Within HSE06, hexagonal perovskite Ba5Ta4O15 is found to have a lowest q = 0 optical phonon frequency ν_opt (minus sign if imaginary) of 61.67 1/cm.

TiSeHI (R3m) was studied in r2SCAN+D3(BJ), where its lowest q = 0 optical phonon frequency ν_opt (minus sign if imaginary) equals 107.1 1/cm.